bare m-ZrO2(-111) surface, ordered monolayer of the thiol C6H5F9S (R-SH → RS* + H*, R = 1H,1H,2H,2H-perfluorohexyl, H* on a surface anion), Γ = 3.38 molecules nm⁻², 3/cell by optB88-vdW on rev-vdW-DF2 geometries (remark: not checked against measurements; protons moved, so the layer isn't quite the equation's product) => monolayer formation energy per molecule from the uncoated substrate and the vapor (negative values favorable) -1.97 eV
[GeCl2(OH)]⁻(aq), trigonal pyramid, spin singlet by ωB97M-V/SMD//B3LYP-D4 with no outer waters => Ge-Cl bond order (Wiberg) 0.69, WBI(Ge–OH) 0.76
amorphous indium zinc oxide with an atomic In:Zn ratio of 1:5, Zn atom (bonded to 4 O; 3.31 Å from the defect) at an O vacancy (charge +2; the missing O was bonded to 1 In and 2 Zn; nearest metals In at 2.1 Å, Zn at 2.3 Å, Zn at 2.4 Å, Zn at 3.1 Å and Zn at 3.1 Å) by LAK on r2SCAN geometries (remark: such values missed their lab check; a learned potential made the glass) => ⁶⁷Zn quadrupole coupling constant (C_Q) 31.5 MHz
isolated Ta adatom on strained Al(111) (in-plane ε_xx = ε_yy = −3%) by r2SCAN+rVV10 => distance to the closest Al atom at the transition state for the easiest surface hop 2.52 Å, height above the topmost atom of the clean surface at the saddle point of the lowest-barrier hop 1.84 Å, magnitude of the adatom's Hirshfeld magnetic moment (spin only) at the easiest hop's transition state 1.23 μB
otherwise saturated H/Si(001)-(2×1) surface, reaction Ga(CH3)2* + H* → GaCH3* + CH4(g) (elimination from an adsorbed fragment; the group's CH3 leaves with the other site's H, and its Ga atom bonds to that site) at neighbouring atoms of two dimers in one row (Si-Ga(CH3)2 and Si-H), cell area 2.36 nm² by transition-state theory on HSE06-D3(BJ)//r2SCAN+rVV10 with a ωB97M-V cluster correction (remark: not checked against measurements) => log10 of the first-order rate constant for barrier crossing in 1/s at 400 °C -4.0, log10 of the first-order rate constant for barrier crossing in 1/s at 600 °C -0.3, log10 of the first-order rate constant for barrier crossing in 1/s at 800 °C 2.1, log10 of the first-order rate constant for barrier crossing in 1/s at 1000 °C 3.7
NH2/NH-terminated β-Si3N4(0001) (6.0 NH2 nm⁻², 6.0 NH nm⁻²), band of the rock of NH2 bonded to Si (the higher in wavenumber of 2 such; 4 modes per cell) at the reacting site after the step N-MoF5* + N2H4 → N-MoF4(NHNH2)* + HF (earlier: MoF6 binds at N-H and loses F as HF; one surface proton had also moved), 1.5 nm² surface cell by r2SCAN+rVV10 (remark: such values missed their lab check in r2SCAN+rVV10; the product may have lower forms) => lower end of the band's harmonic frequency range 889 cm^-1, highest harmonic normal-mode frequency within the band 926 cm^-1, ν̃_harm (E ⊥ surface) 913 cm^-1, ν̃_harm for in-plane polarised light 904 cm^-1
reaction TaH(Cp)* → TaH* + (Cp)* on N-terminated ε-TaN(10-11) by RPBE//rev-vdW-DF2 (remark: this method puts whole depositions too far uphill) => reaction energy with each species adsorbed separately 1.81 eV
NO adsorbed on amorphous HfO2 with 6.7 F per nm², coverage 0.84 per nm², intact by r2SCAN+rVV10 (remark: one small patch, and a learned potential made the glass; the surface is metastable, as it has a lower form) => Bader net charge on the adsorbed molecule or its fragments 0.05 e, shift in the local vacuum level above the surface upon adsorption -0.33 eV, magnitude of the net Hirshfeld spin moment on the adsorbate 0.92 μB
an extra He atom in amorphous Ti35Si22N43, mean over cells, most stable site half filled in equilibrium with ideal He gas by r²SCAN (remark: not checked against measurements; the glass itself settled at a site, which makes this unsure; a most stable site has a host atom moved to another place, and a lower one may have been missed; leaves out a cell whose lowest site has an imaginary mode; a learned potential made the glass) => lg(p_gas/bar) at 25 °C 15.4, lg(p_gas/bar) at 100 °C 13.5, lg(p_gas/bar) at 400 °C 10.0
zinc-blende InP (space group F-43m), O on P's site next to a vacancy of In, charge -1, spin 1/2, about Cs symmetry, nucleus: O with 3 In at 2.18 Å, part of the defect, 4.82 Å from the atom with the most spin by HSE06 => ¹⁷O hyperfine coupling (A_xx + A_yy + A_zz)/3 0.22 MHz, ¹⁷O anisotropic hfi parameter (A∥ − a)/2 -0.13 MHz, electric quadrupole interaction constant eQV_zz/h of O-17 7.27 MHz, η_EFG 0.03, ∫(ρ↑ − ρ↓) dV over the atom's Voronoi cell 0.001 electrons
SiHBr3 on the Si-terminated ZrSi2(021) surface (axes c < a < b) by detailed balance with unit sticking on r2SCAN+rVV10//rev-vdW-DF2 (remark: the same calculation in rev-vdW-DF2 missed its lab check on binding energies) => log10 of the desorption rate constant in s⁻¹ at 200 °C 12.0, log10 of the desorption rate constant in s⁻¹ at 300 °C 12.7, log10 of the desorption rate constant in s⁻¹ at 400 °C 13.2
the reaction Rh(EtCp)(cod)* + O* → Rh(cod)* + cyclo[C(CH2CH3)(O)CHCHCHCH]* on Rh(111) precovered with 7.6 O per nm², 1.57 nm² cell, cod: 1,5-cyclooctadiene by harmonic transition-state theory on optB88-vdW//rev-vdW-DF2 (remark: the same calculation in rev-vdW-DF2 missed its lab check on clean surfaces' barriers; includes a transfer of charge that depends on the cell, and is probably overstated; the layer has a lower arrangement that the search missed; the barrier may be too high, as the path starts above the reactants' lowest state; the layer rearranges into a higher form than its reference, and a lower one may exist; the search may have missed a lower arrangement of the layer; the barrier may be too low, as DFT didn't follow the whole path; a lower path may have been missed; DFT didn't follow the whole path; may be too fast, as any rise to the separated fragments isn't counted) => log10 of the forward rate coefficient in s⁻¹ per surface site at 200 °C, for unit coverages of the reactants -10.4, log10 of the forward rate coefficient in s⁻¹ per surface site at 300 °C, for unit coverages of the reactants -6.3, log10 of the forward rate coefficient in s⁻¹ per surface site at 400 °C, for unit coverages of the reactants -3.5
θ-Al2O3 (space group C2/m), N on O's site, on the O site with 3 Al neighbours at a mean 1.83 Å, net spin 0 μB at charge +3 and 1 μB at charge +2 by r²SCAN (remark: it has rearranged away from the named sites; the same atoms are lower as another defect; one vibration describes it poorly; one charge would lose its carrier to a band; such values missed their lab check) => effective phonon energy ħΩ in charge state +3, along the +3/+2 configuration coordinate 66 meV, HR factor, q = +2, starting at the q = +3 geometry 88, effective phonon energy ħΩ in charge state +2, along the +3/+2 configuration coordinate 56 meV
cubic Y2O3, substitutional F impurity at the O site adjacent to a substitutional Si impurity at the Y site, lowest formation energy configuration for each q by HSE06 (remark: not checked against measurements) => hydrostatic strain-induced shift in formation energy for charge state q = 0 at ΔV/V = -1.5% -31 meV, hydrostatic strain-induced shift in formation energy for charge state q = 0 at ΔV/V = +1.5% 20 meV, E_f(ε) − E_f(0) for charge state q = 0, biaxial strain ε = -2% in the (001) plane, most favorable orientation -111 meV, E_f(ε) − E_f(0) for charge state q = 0, biaxial strain ε = +2% in the (001) plane, most favorable orientation -23 meV, strain-induced shift in formation energy for the lowest-energy defect orientation, uniaxial stress along [110], -1% strain, q = 0 -100 meV, strain-induced shift in formation energy for the lowest-energy defect orientation, uniaxial stress along [110], +1% strain, q = 0 -67 meV
alpha-cristobalite SiO2 (101) surface, single silanol coverage 4.9 /nm², reaction O-H* + Mn(MeCp)(CO)3 → O-Mn(CO)3* + MeCpH (first ligand exchange), 1.63 nm² supercell by HSE06-D3(BJ)//r2SCAN+rVV10 (remark: r2SCAN+rVV10 missed its lab check on barriers; a higher saddle may lie on the way) => activation energy with respect to the adsorbed reactant 2.19 eV, apparent activation energy (TS relative to the separated reactants) 1.37 eV, reverse activation barrier measured from the adsorbed final state 0.34 eV, overall activation energy, largest rise from any state to a later one, with desorption included 2.45 eV
4H-SiC, substitutional As impurity at the Si site adjacent to a substitutional Mg impurity at the Si site, 4H polytype, charge -1, C1 symmetry, local vibrational mode: the highest of 5, mostly of atoms other than the defect's Mg by PBEsol at r2SCAN's lattice (remark: the structure may be metastable in r2SCAN; may lie within the host's longitudinal optical band) => ω_harm 954 cm^-1
bare (10-10) facet of GaN, band of the antisymmetric Ga-N stretch of N bonded to three Ga and Si (mixed with the Ga-N stretch of N bonded to two C and Ga; the lower in wavenumber of 2 such; one mode per cell) at the reacting site after the step SiMe3(NMe2) → SiMe3* + NMe2*, 1.0 nm² surface cell by rev-vdW-DF2 (remark: the product may have lower forms) => harmonic vibrational wavenumber ν̃ 523 cm^-1
amorphous InGaZnO4 with a surface OH density of 6.9 nm⁻², band of the O-H stretch of hydrogen-bonded OH bonded to two Zn (one mode per cell) at the reacting site before the step O-SiH2(NEt2)* + H2O → O-SiH2(OH)* + HNEt2 (earlier: SiH2(NEt2)2 binds at O-H and loses NEt2 as HNEt2), 1.2 nm² surface cell by r2SCAN+rVV10 (remark: one small patch, and a learned potential made the glass) => mean length of the bonds involved in the stretch 0.971 Å, Cartesian interatomic force constant along the bond 45.8 eV/Å², H···O H-bond distance 2.19 Å
zinc blende GaAs, substitutional Sn impurity at the Ga site adjacent to a Ga monovacancy, charge -1, spin 1/2, about C1 symmetry, nucleus: As with 3 Ga at 2.42 to 2.45 Å, 3.66 Å from the atom with the most spin by r2SCAN on HSE06 geometries (remark: probably depends on the cell's size; sensitive to the k-mesh) => ⁷⁵As NQCC -49.9 MHz, ∫(ρ↑ − ρ↓) dV over the atom's Voronoi cell 0.045 electrons
As2Se3 in the amorphous state, reaction As-Se + NH3 → As-NH2 + H-Se of one molecule with one As-Se bond, typical-bond average, N = 3 by rev-vdW-DF2 on r2SCAN+rVV10 geometries (remark: barely checked against measurements; a learned potential made the glass; probably about 0.2 eV too low, to judge by coupled cluster on molecules; at some sites the attacked bond doesn't fully break; a higher saddle may lie on the way; at some sites a higher saddle may lie on the way) => saddle-point energy (isolated molecule + pristine glass taken as zero) 1.34 eV
BH2OC(CH3)(CHC(CH3)(O))* → BH2* + acac* on Ru(0001), acac: acetylacetonate by harmonic transition-state theory on rev-vdW-DF2 (remark: this method missed its lab check on barriers; a lower, chelated state may have been missed) => 200 °C forward rate constant, log10(k/s⁻¹) 2.7, 300 °C forward rate constant, log10(k/s⁻¹) 4.5, 400 °C forward rate constant, log10(k/s⁻¹) 5.8
surface step N2H4* + CH3O* → CH3OH* + NH2NH* on the Hf/N-terminated (100) face of HfN by harmonic transition-state theory on optB88-vdW//rev-vdW-DF2 (remark: the same calculation in rev-vdW-DF2 missed its lab check on barriers) => common logarithm of the rate constant of the back reaction in s⁻¹ per site, at 300 °C and unit coverages 12.4
Al2O3/4H-SiC(0001) interface, O atom (bonded to 4 Al at 1.81 to 2.13 Å; 2.3 Å from the defect's centre; 5.0 Å into the amorphous Al2O3 from the interface at the Si face (0001) of 4H-SiC) at an O vacancy (charge 0; 5.3 Å into the amorphous Al2O3 from the interface at the C face (000-1) of 4H-SiC) in a stack by r2SCAN ΔSCF on HSE06 geometries (remark: atoms' shifts narrowly missed their lab check; one small model of the interface; not converged with the cell's size) => O 1s core-level shift with respect to the mean binding energy in the interior of a-Al2O3 without the defect 0.26 eV
germanium-doped R3m InGaZnO4 with a dopant concentration of 1.4×10²¹ cm⁻³ (11.1% of the zinc sites), crystalline, separate Ga and Zn layers, periodic dopants (q = 0, site sym. m), undoped r2SCAN cell, w/o SOC by TASK on r2SCAN geometries (remark: the same calculation in HSE06 missed its lab check) => optical effective mass for E ∥ c (pure host, rigid bands, equal electron count) 1.08 m₀, conductivity effective mass perpendicular to c (pristine host, rigid-band model, same electron density) 0.531 m₀